Relaxed structures from a DFT study of interstitial O near the interface of monoclinic HfO2(001) on amorphous SiO2

They can include metastable forms and reference structures, such as a clean host or a free molecule. Learned potentials proposed many of the starting structures, and made any amorphous part.

A periodic cell (Hf50O179Si39, charge +1, net moment 1 μB), relaxed in r2SCAN:
268
Lattice="11.4649 0 0 0.1224 11.5557 0 0 0 26.6217" pbc="T T T"
O 10.503 1.83 0.119
O 0.524 4.07 0.065
O 2.911 8.621 0.108
O 7.957 8.818 0.089
O 3.463 11.318 0.073
O 1.181 6.723 0.224
O 6.212 4.136 0.277
O 2.815 2.296 0.498
O 9.66 5.323 0.496
O 0.621 9.313 0.522
O 7.487 0.262 0.605
Hf 5.718 11.406 0.637
O 5.478 6.997 0.788
Hf 3.564 6.77 1.001
Hf 10.025 9.018 0.97
Hf 0.808 2.238 1.218
Hf 7.802 4.5 1.231
Hf 4.768 3.181 1.333
Hf 9.153 0.786 1.401
Hf 2.448 10.106 1.543
Hf 0.154 5.581 1.578
Hf 6.855 7.998 1.663
O 1.226 0.32 1.771
O 8.362 2.704 1.821
O 3.663 4.875 1.757
O 5.89 9.744 1.874
O 10.667 7.36 2.003
O 5.517 1.463 2.328
O 10.172 10.702 2.407
O 0.957 3.784 2.545
O 7.792 6.181 2.455
O 3.339 8.377 2.581
O 8.651 8.688 2.719
O 10.861 1.76 2.753
O 6.341 4.041 2.805
O 1.744 6.287 2.794
O 3.895 10.985 2.773
O 3.595 2.859 3.22
O 10.356 5.121 3.229
O 8.175 0.573 3.28
O 1.289 9.751 3.271
O 5.949 7.614 3.504
Hf 0.267 0.017 3.65
Hf 7.201 2.325 3.67
Hf 2.682 4.625 3.675
Hf 9.541 6.991 3.705
Hf 4.895 9.379 3.735
Hf 4.028 1.072 4.008
Hf 6.375 5.709 4.148
Hf 1.827 7.948 4.114
Hf 8.727 10.324 4.088
Hf 10.916 3.369 4.154
O 1.989 0.817 4.399
O 4.372 5.438 4.447
O 8.916 3.032 4.537
O 6.714 10.066 4.457
O 11.281 7.571 4.565
O 5.922 1.343 5.026
O 10.606 10.572 5.047
O 1.366 3.662 5.098
O 8.273 5.954 5.109
O 3.705 8.279 5.153
O 4.43 10.754 5.346
O 11.213 1.495 5.364
O 6.663 3.814 5.356
O 2.112 6.111 5.397
O 9.009 8.421 5.374
O 3.653 2.064 5.899
O 1.43 9.002 5.912
O 8.35 11.349 5.931
O 10.559 4.441 5.952
O 6.012 6.624 6.041
Hf 1.664 1.769 6.267
Hf 8.546 4.089 6.344
Hf 3.984 6.41 6.337
Hf 10.918 8.672 6.323
Hf 6.351 11.007 6.28
Hf 9.968 0.442 6.723
Hf 5.395 2.785 6.685
Hf 3.168 9.694 6.721
Hf 0.831 5.112 6.758
Hf 7.749 7.386 6.764
O 2.169 11.472 7.024
O 4.392 4.561 7.075
O 6.795 9.177 7.1
O 9.113 2.3 7.194
O 11.414 6.925 7.259
O 10.962 10.311 7.634
O 6.322 1.102 7.664
O 1.69 3.398 7.704
O 8.665 5.716 7.744
O 4.06 8.004 7.754
O 7.019 3.676 7.925
O 4.866 10.573 7.924
O 0.155 1.323 8.018
O 2.504 5.98 8.017
O 9.414 8.235 8.056
O 4.367 2.486 8.53
O 2.072 9.344 8.516
O 8.918 0.14 8.555
O 11.217 4.776 8.626
O 6.732 7.093 8.653
Hf 8.05 2.001 8.942
Hf 3.428 4.282 8.916
Hf 5.73 8.853 8.927
Hf 1.184 11.149 8.883
Hf 10.334 6.604 9.059
Hf 4.886 0.658 9.235
Hf 0.265 2.951 9.338
Hf 7.229 5.236 9.332
Hf 2.575 7.588 9.43
Hf 9.409 9.869 9.351
O 2.848 0.332 9.589
O 5.189 5.012 9.769
O 7.413 9.571 9.771
O 0.585 7.185 10.019
O 2.101 3.264 10.241
O 11.26 10.318 10.182
O 6.734 0.911 10.286
O 9.67 2.041 10.398
O 9.028 5.62 10.408
O 4.468 7.826 10.372
O 5.154 10.313 10.548
O 0.652 1.147 10.633
O 7.363 3.465 10.552
O 2.911 5.659 10.574
O 9.81 8.1 10.852
O 4.507 1.674 11.034
O 2.138 8.911 11.101
O 11.297 3.956 11.171
O 8.968 10.9 11.169
Hf 2.573 1.327 11.374
Hf 10.435 0.381 11.529
Hf 9.269 3.866 11.464
Hf 4.849 6.002 11.524
O 6.812 6.263 11.531
Hf 7.039 10.513 11.65
Hf 6.316 2.258 11.834
Hf 0.25 8.331 11.766
Hf 1.613 4.652 11.948
Hf 3.833 9.596 11.922
O 2.775 11.216 12.345
O 5.217 3.995 12.407
Hf 8.464 7.155 12.432
O 1.578 6.818 12.512
O 7.502 8.859 12.492
O 11.36 10.391 12.632
O 2.672 2.977 12.755
O 7.278 0.64 12.957
O 8.034 2.936 12.953
O 9.424 5.107 13.043
O 4.026 7.783 12.976
O 5.292 10.696 13.126
O 3.44 5.347 13.179
O 9.896 1.162 13.319
O 10.604 7.218 13.265
O 4.998 1.881 13.545
Si 4.1 3.397 13.475
Si 2.836 6.822 13.544
O 0.517 4.806 13.582
Si 8.399 1.563 13.772
Si 10.677 5.667 13.942
O 1.238 9.027 14.038
Si 4.947 0.339 14.205
Si 0.252 10.36 14.189
O 8.078 6.949 14.401
O 3.482 0.338 14.842
O 3.942 3.655 15.024
O 10.385 10.03 15.014
O 1.101 11.453 15.009
O 2.485 7.084 15.107
O 8.069 1.69 15.357
O 5.951 0.276 15.453
O 10.546 5.457 15.546
Si 1.774 8.479 15.507
Si 2.521 11.236 15.798
O 11.046 2.401 15.884
O 0.734 2.753 15.871
Si 8.079 7.174 15.984
O 2.788 9.636 15.991
Si 6.755 1.392 16.309
O 9.177 8.285 16.45
O 0.455 8.445 16.415
Si 10.459 9.21 16.418
O 5.873 2.743 16.549
Si 4.47 3.575 16.539
O 6.629 7.652 16.478
O 8.497 5.902 16.934
O 4.593 5.119 16.975
Si 10.047 5.466 17.106
O 2.444 0.351 17.232
O 3.31 2.865 17.402
O 4.338 7.73 17.581
O 10.469 10.253 17.622
O 7.089 0.733 17.741
Si 5.874 8.28 17.75
O 6.199 9.862 17.768
O 2.273 6.076 17.946
O 11.055 6.508 17.853
Si 3.886 6.201 17.958
O 10.114 4.176 18.123
Si 2.733 1.6 18.213
Si 6.963 10.973 18.684
Si 0.905 6.32 18.793
O 1.313 1.908 18.892
O 6.369 7.736 19.201
Si 10.043 10.538 19.154
O 8.426 10.55 19.247
O 3.862 1.21 19.272
O 4.515 5.863 19.41
O 10.633 0.367 19.558
Si 10.624 4.215 19.702
O 0.559 5.046 19.73
O 1.145 7.651 19.652
O 5.979 11.221 19.942
Si 0.261 1.451 20.039
Si 5.844 6.495 20.09
O 10.646 9.37 20.098
O 7.064 5.454 20.223
O 10.867 2.77 20.358
Si 4.719 0.66 20.517
O 1.758 10.045 20.484
Si 0.644 8.856 20.575
O 9.549 4.925 20.675
O 5.558 1.86 21.186
O 1.121 0.905 21.31
Si 8.111 5.012 21.379
O 3.759 11.507 21.517
O 5.359 6.908 21.582
Si 2.171 11.153 21.614
O 7.584 3.563 21.948
O 5.081 4.265 21.99
O 0.545 8.386 22.119
Si 6.072 3 22.192
Si 4.957 5.749 22.637
O 8.164 6.152 22.557
O 1.761 10.514 23.062
O 3.481 5.883 23.208
Si 0.769 9.263 23.455
O 5.948 2.344 23.684
O 5.972 5.825 23.896
Si 7.383 6.582 23.928
O 10.812 9.779 23.996
O 7.132 8.15 24.215
O 10.143 0.676 24.33
O 11.17 2.988 24.432
O 1.75 4.529 24.401
O 8.306 10.389 24.49
O 3.494 1.409 24.555
Si 3.223 5.118 24.617
O 1.367 8.334 24.625
O 10.794 5.539 24.747
Si 4.806 2.371 24.812
Si 9.829 10.744 24.811
O 4.211 3.859 24.914
Si 0.336 4.333 25.071
Si 11.082 1.605 25.212
O 8.212 6.013 25.203
Si 7.294 9.383 25.266
O 1.125 1.086 25.68
Si 9.724 6.231 25.737
O 5.967 10.178 25.696
O 3.439 6.127 25.8
Si 2.763 1.087 25.964
O 10.166 7.74 25.998
Si 1.408 8.199 26.22
O 5.259 1.798 26.285
O 9.99 10.762 26.432

A periodic cell (Hf50O179Si39, charge +2), relaxed in r2SCAN:
268
Lattice="11.4649 0 0 0.1224 11.5557 0 0 0 26.6217" pbc="T T T"
O 10.504 1.825 0.117
O 0.529 4.062 0.061
O 2.918 8.612 0.104
O 7.965 8.817 0.09
O 3.463 11.31 0.073
O 1.187 6.717 0.227
O 6.212 4.126 0.286
O 2.821 2.288 0.499
O 9.667 5.314 0.499
O 0.629 9.306 0.517
O 7.489 0.261 0.596
Hf 5.723 11.397 0.62
O 5.49 6.993 0.773
Hf 3.578 6.763 0.986
Hf 10.033 9.009 0.962
Hf 0.811 2.229 1.209
Hf 7.808 4.491 1.229
Hf 4.765 3.17 1.325
Hf 9.157 0.775 1.39
Hf 2.449 10.096 1.533
Hf 0.157 5.571 1.568
Hf 6.862 7.994 1.653
O 1.229 0.31 1.773
O 8.366 2.694 1.827
O 3.673 4.873 1.768
O 5.894 9.739 1.877
O 10.675 7.352 2.01
O 5.519 1.459 2.333
O 10.176 10.694 2.412
O 0.958 3.775 2.542
O 7.794 6.176 2.453
O 3.338 8.368 2.579
O 8.656 8.679 2.721
O 10.865 1.75 2.753
O 6.351 4.034 2.816
O 1.738 6.275 2.803
O 3.892 10.975 2.776
O 3.587 2.845 3.218
O 10.348 5.104 3.223
O 8.166 0.554 3.268
O 1.287 9.736 3.269
O 5.942 7.598 3.493
Hf 0.27 0.003 3.641
Hf 7.2 2.306 3.658
Hf 2.684 4.614 3.667
Hf 9.544 6.977 3.694
Hf 4.894 9.365 3.723
Hf 4.03 1.06 3.998
Hf 10.919 3.358 4.14
Hf 6.374 5.703 4.138
Hf 1.824 7.936 4.103
Hf 8.735 10.316 4.079
O 1.993 0.801 4.409
O 4.375 5.415 4.463
O 6.721 10.041 4.465
O 8.917 2.999 4.551
O 11.28 7.552 4.576
O 5.919 1.332 5.029
O 1.362 3.643 5.099
O 8.27 5.94 5.107
O 10.607 10.558 5.054
O 3.7 8.262 5.151
O 4.434 10.736 5.344
O 11.212 1.482 5.368
O 6.663 3.804 5.376
O 2.112 6.092 5.405
O 9.01 8.409 5.382
O 3.658 2.061 5.905
O 10.557 4.44 5.939
O 1.426 8.989 5.912
O 8.351 11.372 5.918
O 6.012 6.631 6.038
Hf 1.664 1.751 6.262
Hf 8.551 4.081 6.322
Hf 3.985 6.401 6.332
Hf 10.921 8.651 6.322
Hf 6.355 10.991 6.261
Hf 9.977 0.431 6.714
Hf 5.383 2.782 6.677
Hf 0.835 5.085 6.747
Hf 3.166 9.677 6.709
Hf 7.748 7.38 6.754
O 2.177 11.455 7.032
O 4.422 4.564 7.1
O 6.81 9.18 7.12
O 9.153 2.321 7.261
O 11.413 6.896 7.272
O 10.947 10.301 7.638
O 6.328 1.097 7.667
O 1.706 3.385 7.705
O 8.638 5.7 7.742
O 4.058 7.997 7.756
O 4.864 10.569 7.922
O 0.17 1.3 8.016
O 7.093 3.656 7.968
O 2.501 5.965 8.025
O 9.415 8.205 8.067
O 8.868 0.093 8.534
O 4.377 2.48 8.536
O 2.062 9.322 8.508
O 11.185 4.719 8.62
O 6.715 7.09 8.655
Hf 7.984 1.903 8.9
Hf 3.423 4.274 8.92
Hf 5.719 8.856 8.926
Hf 1.178 11.12 8.879
Hf 10.336 6.565 9.052
Hf 4.85 0.642 9.232
Hf 0.277 2.924 9.34
Hf 7.196 5.265 9.344
Hf 2.571 7.577 9.428
Hf 9.395 9.83 9.355
O 2.834 0.319 9.605
O 5.194 4.993 9.793
O 7.404 9.541 9.805
O 0.576 7.17 10.027
O 9.708 2.155 10.226
O 2.106 3.253 10.249
O 11.239 10.287 10.187
O 6.709 0.89 10.278
O 9.058 5.443 10.322
O 4.464 7.816 10.371
O 7.448 3.402 10.494
O 5.142 10.308 10.548
O 0.645 1.131 10.626
O 2.921 5.652 10.581
O 9.782 8.045 10.856
O 4.495 1.661 11.04
O 2.124 8.925 11.09
O 8.949 10.935 11.147
O 11.311 3.925 11.211
Hf 2.559 1.332 11.39
Hf 10.416 0.41 11.496
Hf 9.288 3.845 11.546
Hf 4.845 6.018 11.535
O 6.845 6.255 11.507
Hf 7.024 10.523 11.656
Hf 6.293 2.283 11.808
Hf 0.238 8.339 11.758
Hf 3.813 9.611 11.926
Hf 1.616 4.658 11.962
O 5.202 4.005 12.392
O 2.759 11.224 12.363
O 1.571 6.838 12.5
Hf 8.444 7.184 12.504
O 7.513 8.893 12.54
O 11.33 10.477 12.635
O 2.674 2.985 12.765
O 7.279 0.69 12.918
O 7.93 3.023 12.984
O 4.02 7.802 12.972
O 9.445 5.127 13.061
O 5.292 10.722 13.114
O 9.856 1.36 13.192
O 3.442 5.373 13.176
O 10.591 7.247 13.287
O 5.003 1.895 13.54
Si 4.106 3.398 13.484
Si 2.825 6.842 13.54
O 0.534 4.842 13.601
Si 8.358 1.64 13.758
Si 10.694 5.699 13.969
O 1.209 9.058 14.009
Si 4.947 0.355 14.209
Si 0.243 10.401 14.187
O 8.052 6.94 14.435
O 3.486 0.365 14.846
O 3.957 3.682 15.025
O 10.37 10.081 15.006
O 1.101 11.488 15.001
O 2.457 7.11 15.093
O 8.077 1.702 15.348
O 5.97 0.286 15.437
Si 1.751 8.508 15.486
O 10.545 5.479 15.562
O 11.044 2.457 15.828
Si 2.517 11.26 15.797
O 0.742 2.776 15.885
Si 8.071 7.188 16.024
O 2.776 9.656 15.957
Si 6.762 1.399 16.312
O 9.164 8.319 16.434
O 0.432 8.478 16.389
Si 10.441 9.252 16.411
O 5.877 2.747 16.542
Si 4.476 3.586 16.548
O 6.619 7.657 16.501
O 4.602 5.126 16.989
O 8.51 5.927 16.968
Si 10.061 5.486 17.131
O 2.443 0.355 17.237
O 3.311 2.865 17.391
O 4.329 7.742 17.591
O 10.46 10.29 17.615
O 7.1 0.737 17.736
Si 5.863 8.296 17.77
O 6.197 9.877 17.768
O 2.279 6.073 17.948
O 11.071 6.532 17.862
Si 3.89 6.209 17.972
O 10.133 4.189 18.132
Si 2.733 1.608 18.218
Si 6.967 10.981 18.689
Si 0.92 6.331 18.805
O 1.313 1.914 18.895
O 6.362 7.759 19.22
Si 10.047 10.552 19.158
O 3.867 1.218 19.271
O 8.429 10.557 19.251
O 4.52 5.875 19.422
O 10.635 0.377 19.573
Si 10.636 4.226 19.717
O 0.568 5.062 19.744
O 1.173 7.665 19.653
O 5.982 11.231 19.942
Si 0.266 1.461 20.051
Si 5.848 6.509 20.104
O 10.658 9.371 20.077
O 7.07 5.471 20.229
O 10.877 2.781 20.371
Si 4.722 0.668 20.52
O 1.762 10.062 20.486
Si 0.654 8.867 20.57
O 9.554 4.937 20.68
O 5.562 1.868 21.183
O 1.128 0.918 21.321
Si 8.117 5.016 21.381
O 3.763 11.518 21.521
O 5.365 6.915 21.598
Si 2.176 11.163 21.621
O 7.591 3.565 21.944
O 5.089 4.268 21.994
O 0.545 8.395 22.113
Si 6.08 3.003 22.191
Si 4.961 5.75 22.643
O 8.169 6.146 22.57
O 1.765 10.517 23.068
O 3.481 5.877 23.21
Si 0.776 9.262 23.453
O 5.956 2.342 23.682
O 5.969 5.821 23.909
Si 7.383 6.572 23.935
O 10.821 9.768 24.01
O 7.14 8.142 24.219
O 10.146 0.668 24.329
O 11.166 2.983 24.428
O 1.752 4.514 24.395
O 8.31 10.386 24.492
O 3.499 1.398 24.552
Si 3.224 5.103 24.611
O 1.374 8.324 24.619
O 10.797 5.534 24.747
Si 4.812 2.362 24.805
Si 9.834 10.738 24.811
O 4.212 3.847 24.92
Si 0.337 4.325 25.064
Si 11.082 1.601 25.207
O 8.209 6.004 25.217
Si 7.301 9.376 25.262
O 1.127 1.089 25.686
Si 9.725 6.22 25.737
O 5.97 10.164 25.695
O 3.436 6.108 25.801
Si 2.767 1.081 25.959
O 10.17 7.728 26.005
Si 1.414 8.19 26.212
O 5.261 1.787 26.283
O 9.993 10.758 26.437

A periodic cell (Hf50O179Si39, net moment 2 μB), relaxed in r2SCAN:
268
Lattice="11.4649 0 0 0.1224 11.5557 0 0 0 26.6217" pbc="T T T"
O 10.482 1.842 0.119
O 0.521 4.09 0.067
O 2.87 8.657 0.11
O 7.925 8.845 0.128
O 3.44 11.333 0.108
O 1.165 6.742 0.225
O 6.136 4.178 0.317
O 2.767 2.307 0.527
O 9.625 5.306 0.54
O 0.575 9.317 0.534
O 7.441 0.261 0.632
Hf 5.667 11.414 0.699
O 5.448 7.027 0.761
Hf 3.539 6.792 0.961
Hf 9.981 9.023 0.993
Hf 0.768 2.241 1.238
Hf 7.744 4.499 1.258
Hf 9.111 0.793 1.417
Hf 4.71 3.204 1.401
Hf 0.118 5.592 1.598
Hf 2.393 10.107 1.57
Hf 6.807 8.002 1.696
O 1.178 0.323 1.795
O 8.291 2.692 1.819
O 3.596 4.912 1.768
O 5.841 9.743 1.911
O 10.613 7.361 2.018
O 5.455 1.454 2.375
O 10.116 10.696 2.418
O 7.731 6.174 2.48
O 0.896 3.78 2.559
O 3.273 8.359 2.586
O 8.598 8.676 2.744
O 10.799 1.752 2.757
O 6.278 4.029 2.837
O 1.654 6.279 2.844
O 3.839 10.972 2.802
O 3.525 2.862 3.245
O 10.31 5.123 3.247
O 8.12 0.56 3.298
O 1.231 9.744 3.292
O 5.864 7.585 3.507
Hf 0.196 0.009 3.674
Hf 7.124 2.299 3.699
Hf 2.602 4.628 3.716
Hf 9.479 6.977 3.729
Hf 4.817 9.358 3.771
Hf 3.954 1.063 4.047
Hf 1.757 7.94 4.149
Hf 8.649 10.309 4.119
Hf 10.843 3.359 4.169
Hf 6.303 5.697 4.188
O 1.919 0.788 4.433
O 8.836 3.048 4.511
O 4.307 5.396 4.495
O 6.637 10.022 4.489
O 11.21 7.568 4.581
O 5.847 1.321 5.047
O 1.293 3.642 5.118
O 8.205 5.933 5.134
O 10.532 10.555 5.072
O 3.629 8.259 5.183
O 11.132 1.472 5.361
O 6.581 3.789 5.397
O 2.05 6.085 5.434
O 8.933 8.39 5.4
O 4.356 10.733 5.375
O 3.574 2.053 5.92
O 1.344 8.981 5.944
O 8.261 11.305 5.943
O 10.479 4.383 5.975
O 5.941 6.614 6.066
Hf 1.572 1.734 6.313
Hf 6.261 10.966 6.323
Hf 8.461 4.056 6.358
Hf 3.911 6.362 6.396
Hf 10.835 8.62 6.365
Hf 9.889 0.413 6.73
Hf 5.298 2.756 6.726
Hf 0.759 5.058 6.8
Hf 7.689 7.346 6.815
Hf 3.082 9.667 6.775
O 8.937 2.223 7.123
O 2.119 11.455 7.082
O 4.352 4.541 7.159
O 11.303 6.854 7.241
O 6.729 9.143 7.16
O 6.182 1.057 7.667
O 1.635 3.349 7.733
O 10.864 10.273 7.684
O 8.56 5.649 7.787
O 3.988 7.96 7.791
O 0.072 1.284 7.982
O 6.995 3.627 8
O 4.766 10.518 7.96
O 2.429 5.92 8.061
O 9.343 8.185 8.067
O 8.787 0.063 8.535
O 4.247 2.435 8.55
O 1.989 9.305 8.543
O 11.14 4.708 8.623
O 6.63 7.022 8.692
Hf 7.894 1.876 8.901
Hf 1.046 11.118 8.937
Hf 3.298 4.209 8.997
Hf 5.637 8.796 8.964
Hf 10.232 6.505 9.081
Hf 4.661 0.618 9.309
Hf 0.143 2.893 9.408
Hf 7.077 5.202 9.449
Hf 9.397 9.831 9.389
Hf 2.484 7.555 9.472
O 2.674 0.244 9.707
O 9.607 2.495 9.824
O 7.396 9.441 9.82
O 5.071 4.87 9.886
O 0.52 7.105 9.933
O 6.575 0.82 10.249
O 2.018 3.16 10.334
O 11.242 10.099 10.264
O 8.932 5.455 10.438
O 4.428 7.725 10.414
O 7.322 3.3 10.533
O 5.119 10.239 10.525
O 0.406 0.982 10.611
O 2.813 5.601 10.664
O 9.683 7.92 10.779
O 4.311 1.607 11.1
O 2.124 8.824 11.141
O 8.948 10.948 11.123
O 11.242 3.936 11.239
O 6.696 6.061 11.531
Hf 2.285 1.184 11.569
Hf 9.195 3.573 11.624
Hf 7 10.576 11.561
Hf 4.692 5.898 11.664
Hf 6.149 2.242 11.828
Hf 0.14 8.237 11.751
Hf 3.861 9.444 11.934
Hf 1.55 4.566 12.05
Hf 10.682 11.493 11.994
O 7.432 8.672 12.182
Hf 8.494 6.887 12.27
O 3.075 11.135 12.4
O 5.003 3.831 12.562
O 1.467 6.876 12.64
O 9.755 1.864 12.652
O 7.147 0.69 12.794
O 11.108 9.777 12.803
O 2.528 2.865 12.867
O 7.677 2.955 13.047
O 4.029 7.686 13.026
O 9.286 4.977 13.094
O 5.522 10.444 13.118
O 0.734 0.639 13.19
O 10.493 7.03 13.177
O 3.282 5.375 13.302
Si 8.41 1.51 13.646
Si 3.981 3.037 13.586
Si 2.737 6.869 13.637
O 4.745 1.535 13.65
O 0.446 4.72 13.663
O 9.171 11.422 13.724
Si 10.578 5.545 13.94
O 8.007 7.106 14.232
Si 5.102 0.006 14.276
O 1.718 9.817 14.314
Si 0.971 11.291 14.512
O 3.833 3.473 15.089
O 2.37 7.392 15.128
O 4.089 10.895 15.186
O 10.97 11.049 15.207
O 8.246 1.808 15.283
O 6.254 0.275 15.355
O 10.378 5.346 15.532
O 9.029 9.14 15.535
Si 1.673 8.79 15.583
O 1.725 0.455 15.689
Si 8.218 7.737 15.705
O 0.114 8.609 15.941
Si 10.422 9.757 16.038
Si 6.955 1.449 16.212
O 5.987 2.758 16.429
O 6.765 7.942 16.36
Si 3.018 11.1 16.363
Si 4.591 3.586 16.499
O 4.744 5.176 16.748
O 2.453 9.612 16.76
O 8.979 6.884 16.889
Si 10.209 5.848 17.058
O 3.501 0.33 17.627
O 3.537 2.993 17.562
O 0.098 6.577 17.563
O 4.574 7.733 17.612
O 10.262 10.228 17.557
O 7.22 0.824 17.691
Si 6.079 8.352 17.751
Si 4.179 6.178 17.895
O 6.3 9.94 17.864
O 2.593 6.047 18.087
O 9.967 4.698 18.216
Si 3.094 1.702 18.405
O 1.508 1.677 18.686
Si 7.022 11.129 18.696
Si 1.17 6.389 18.752
O 6.65 7.702 19.142
Si 10.048 10.578 19.102
O 4.949 5.691 19.232
O 10.733 0.375 19.439
O 8.449 10.709 19.366
O 1.287 7.735 19.62
Si 10.693 4.386 19.67
O 0.64 5.185 19.692
Si 0.382 1.467 19.838
O 3.951 1.777 19.757
O 5.936 11.433 19.855
O 11.017 2.839 19.96
Si 6.127 6.451 20.028
O 10.709 9.401 20.007
O 7.367 5.469 20.309
Si 0.708 8.924 20.522
O 1.802 10.131 20.467
Si 4.811 0.804 20.709
O 9.783 4.867 20.924
O 1.174 1.013 21.203
Si 8.314 5.03 21.546
O 5.453 6.837 21.465
O 5.832 1.711 21.558
Si 2.185 11.248 21.594
O 3.794 11.543 21.567
O 5.208 4.205 21.981
O 7.737 3.614 22.149
O 0.568 8.466 22.075
Si 6.238 3.019 22.389
Si 5.021 5.715 22.553
O 8.285 6.21 22.685
O 1.699 10.623 23.035
O 3.532 5.843 23.108
Si 0.742 9.337 23.426
O 5.99 5.843 23.845
O 6.06 2.514 23.928
Si 7.384 6.614 23.99
O 10.764 9.807 23.965
O 10.121 0.7 24.343
O 7.102 8.175 24.266
O 11.23 2.988 24.43
O 1.697 4.693 24.372
O 8.267 10.417 24.516
O 3.526 1.445 24.602
Si 3.208 5.193 24.567
O 1.332 8.415 24.615
O 10.698 5.506 24.771
Si 9.798 10.765 24.817
Si 4.801 2.45 24.919
O 4.125 3.907 24.952
Si 0.323 4.364 25.077
Si 11.083 1.613 25.219
O 8.132 6.028 25.309
Si 7.259 9.418 25.311
O 1.118 1.069 25.683
O 3.438 6.244 25.715
O 5.926 10.203 25.734
Si 9.671 6.22 25.788
Si 2.752 1.102 25.99
O 10.126 7.73 26.019
Si 1.37 8.226 26.213
O 5.207 1.843 26.388
O 9.964 10.768 26.437
